Simulation summary

| Formula | Space group | Case | Theory | Surface energy σ [J/m2] |
|---|---|---|---|---|
| CHfMoN(11-20) surface | P3m1 | 7.4 Å film | PET-OMat-S (machine-learned potential) | 2.46 |
| ZrTi2N2O | I4mm | (110) surface, 4.4 Å film | GGA-PBEsol | 1.28 |